Computed values

We ran DFT-LDA on PbBrCl (space group P-42_1m, no. 113) (m/n superlattice, m = 2, n = 2) and found that its atomic volume is 33.3 Å³/atom.
We ran GGA-PBE on AgPt (space group P3m1, no. 156) (m/n superlattice, m = 2, n = 2) and found that its atomic volume is 16.4 Å³/atom.
When ZrTaSi2 (space group Pmn2_1, no. 31) is calculated with vdW-DF-cx, the atomic volume is 16.3 Å³/atom.
We ran Stillinger-Weber (force field) on CdHg2Zn3Se6 (space group Cm, no. 8) and found that its atomic volume is 25.2 Å³/atom.